DFT results

Calculations on Sn2ZnSeTe2 (P3m1) with rSCAN (remark: doubtful: it includes the strain energy of another functional's geometry) yield a ΔH$_f$ of -0.30 eV/atom. With SevenNet-l3i5 (machine-learned potential), we obtain for rhombohedral cadmium indium aluminum oxide Cd$_3$InAlO$_6$ (R3m) a ΔH$_f$ of -1.53 eV/atom. Calculations on trigonal WCrS$_2$Se$_2$ (P3m1) with PET-OMat-S (machine-learned potential) (remark: doubtful: it includes the strain energy of another functional's geometry) yield a ΔH$_f$ of -0.61 eV/atom. With SCAN, we obtain for trigonal Al$_3$PBiSb (P3m1) a ΔH$_f$ of -0.20 eV/atom. As measured, AlSb (zincblende, F-43m) has a formation enthalpy of -50.2 kJ/mol (300 K). Calculations on wurtzite AlSb (P63mc) (started as Cmc21) with SevenNet-0 (machine-learned potential) yield a ΔH$_f$ of -0.19 eV/atom. Calculations on orthorhombic indium gallium phosphide In$_3$GaP$_4$ (Cmmm) with MACE-MPA-0 (machine-learned potential) yield a ΔH$_f$ of 0.00 eV/atom. Calculations on hexagonal Li-Hf compound LiHf$_5$ (P$\bar{6}$2m) with GGA-PBEsol yield a ΔH$_f$ of 0.17 eV/atom. Calculations on orthorhombic gold indium arsenide Au$_2$InAs (Pmn2$_1$) with GGA-PBEsol (remark: doubtful: it includes the strain energy of another functional's geometry) yield a ΔH$_f$ of -0.04 eV/atom. Calculations on monoclinic ZrGeO$_4$ (P2/c) with MACE-MPA-0 (machine-learned potential) yield a ΔH$_f$ of -2.56 eV/atom. With r²SCAN, we obtain for tetragonal Pt-Li-In compound Pt$_2$LiIn (P4/mmm) (remark: doubtful: it includes the strain energy of another functional's geometry) a ΔH$_f$ of -0.68 eV/atom. Calculations on orthorhombic hafnium scandium boride HfScB$_2$ (Pmc2$_1$) with PET-MAD-S 1.6 (machine-learned potential) yield a ΔH$_f$ of -0.72 eV/atom. As measured, MgSe (phase not stated) has a formation enthalpy of -272.9 kJ/mol. Calculations on NiAs-type MgSe (P6$_3$/mmc) with GGA-PBE yield a ΔH$_f$ of -1.29 eV/atom.